First-principles data

With DFT-PBEsol, we obtain for SrPb2Bi (space group P4/mmm, no. 123) ((110)-plane biaxial strain: -1.6%) an atomic volume of 30.0 Å³/atom. With DFT (LDA), we obtain for KNa2Sb (space group Fm-3m, no. 225) ((001)-plane biaxial strain: -0.8%) a ΔE vs. the undeformed cell of 0.548 meV per atom and an average in-plane stress (tensile positive) of -0.335 GPa. Calculations on NbCoMo4 (space group Cmmm, no. 65) with DFT-PBEsol yield an atomic volume of 14.9 Å³/atom. Calculations on PbCd4Te4Se (space group Imm2) with PET-MAD-S 1.6+D3(BJ) (machine-learned potential) (remark: doubtful: the cell and its end members may not have kept one structure) yield a mixing energy relative to PbCd4Te5 and PbCd4Se5 in the Imm2 structure of 0.625 meV per atom. With MACE-MPA-0 (machine-learned potential), we obtain for Sb4Al4P3As5 (space group Cm, no. 8) (remark: without LO-TO splitting) a highest phonon wavenumber at q = 0 (without LO–TO splitting) of 406 cm^-1. Calculations on rhombohedral Ni3C (+2% uniaxial strain parallel to [11-20]) with DFT-HSE06 (remark: without LO-TO splitting) yield a highest phonon wavenumber at q = 0 (without LO–TO splitting) of 701 cm^-1. Calculations on BaSr2Pb3Se4S2 (space group C2, no. 5) with PET-MAD-S 1.6 (machine-learned potential) yield an atomic volume of 30.2 Å³/atom. With DFT (LDA), we obtain for Cs2TaOBr5 (space group I4mm, no. 107) an orientationally averaged effective hole mass (harmonic average) of 0.859 m0. Calculations on Mg3HfTi2N6 (space group C2/m) with DFT-HSE06 yield an a of 5.304 Å, a lattice constant b of 9.194 Å, a length of lattice vector c of 5.322 Å, a mass density of 5.847 g/cm3, an average nearest-neighbor distance of 2.117 Å and a ∠(a, c) of the conventional cell of 109.3 °. Calculations on WTlOI4 (space group C2/m, no. 12) with DFT-r2SCAN (remark: doubtful: it includes the strain energy of another functional's geometry) yield a formation enthalpy of -0.87 eV atom⁻¹. With DFT-r2SCAN, we obtain for InGeTe2 (space group R-3m, no. 166) ((0001)-plane biaxial strain: +1.5%) a resistivity–mean free path product in the basal plane of 17.22 10⁻¹⁶ Ω m², a ρ × λ parallel to the c axis of 14.49 10⁻¹⁶ Ω m², a ΔE vs. the undeformed cell of 2.726 meV per atom and an average in-plane stress (tensile positive) of 0.978 GPa. With SevenNet-0 (machine-learned potential), we obtain for Sc2BiO2 (space group I4/mmm) (on the lattice of Y2BiO2) a lowest optical phonon frequency at Γ (imaginary shown as negative) of -26.53 cm^-1. With SevenNet-0 (machine-learned potential), we obtain for CdNbPd2 (space group P4/mmm, no. 123) a Hill shear modulus of 24.81 GPa, a Hill-averaged Young's modulus of 70.25 GPa, an elastic modulus C11 of 146.9 GPa, an elastic modulus C12 of 123.8 GPa, an elastic modulus C13 of 139.0 GPa and an elastic modulus C33 of 187.1 GPa. Calculations on CsTiO6Cl (space group P312, no. 149) ((0001)-plane biaxial strain: +1.2%) with r2SCAN-L yield an atomic volume of 15.8 Å³/atom. Calculations on AlBPSb (space group P3m1, no. 156) (under biaxial strain of +2% in the (0001) plane, other dimensions fixed) with SevenNet-l3i5 (machine-learned potential) yield a ΔE vs. the undeformed cell of 7.732 meV per atom and an average in-plane stress (tensile positive) of 2.972 GPa. With DFT-r2SCAN, we obtain for Cs2Na3LiF6 (space group C2, no. 5) an atomic volume of 16.3 Å³/atom.